Computed values

According to r²SCAN + SOC, ThCo$_{9}$Si$_{2}$ (I4$_{1}$/amd) has a magnetic anisotropy energy density of 0.60 MJ/m³, a magnetocrystalline anisotropy (MCA) of 0.063 meV per magnetic atom, an anisotropy field B$_{a}$ of 1.5 T, a hardness parameter κ of 0.89, a theoretical (BH)_max of 190 kJ/m³ and a magnetic polarization J (spin only) of 0.98 T.

According to r2SCAN, ZrTaMn$_{2}$ (P4/mmm) has a CIE L* of 79, an a* of -2, a colour coordinate b* of -1 and a C* (CIELAB color) of 2.

According to r2SCAN, Y2NiIrIn4 (Amm2) has a modulus of elasticity in shear of 40.6 GPa, a Young's modulus E of 107 GPa, a transverse contraction ratio of 0.32, a density ρ of 8.69 g/cm^3, an incompressibility K of 96.3 GPa and an elastic anisotropy index Aᵁ of 1.3.

At the r2SCAN level, Ca8Ir2Cu (Cm) shows a modulus of elasticity in shear of 13.9 GPa, a Young's modulus E of 36.2 GPa, a transverse contraction ratio of 0.30, a density ρ of 3.93 g/cm^3, an incompressibility K of 30.4 GPa and an elastic anisotropy index Aᵁ of 1.0.